- parallel-aligned WSe$_{2}$ bilayer undergoing in-plane interlayer translation from AbA BcB to AbA CaC registry, at +1% biaxial strain, sites lettered from the bottom, anions in capitals: LDA (remark: not checked against measurements; the LDA lacks long-range dispersion) interlayer binding energy per unit area 12.70 meV Å⁻²
- few-layer WS$_{2}$ (5 layers, stacking order AbA-BcB-AbA-BaB-AcA), sites lettered from the bottom, anions in capitals: LDA (remark: not checked against measurements; the LDA lacks long-range dispersion) binding energy per interface between layers 12.24 meV Å⁻²